Ge2Ru2Th (I4/mmm, #139); PET-OMat-S (machine-learned potential); single-crystal elastic constant C44: 67.79 GPa; Poisson's ratio from the Hill-averaged bulk and shear moduli: 0.304; longitudinal wave speed cL in a polycrystal: 4.880 km/s; S-wave velocity of the polycrystalline material: 2.589 km/s; Debye characteristic temperature from elastic data: 325.6 K
S2Se4Sn3 (C2/m, #12), two-dimensional (2D) nanosheet, 1 layer; PBE+D3(BJ); electron affinity χ: 5.19 eV
Li2MoO6Zr (R-3, #148); vdW-DF2 (remark: doubtful: it includes the strain energy of another functional's geometry); formation energy from the elements: -2.73 eV per atom
YSi2NbO8 (I-4), P substituting for O (site 1 of 2), 1 in 16; AM05 (remark: doubtful: it includes the strain energy of another functional's geometry); substitution energy E_sub: 6.72 eV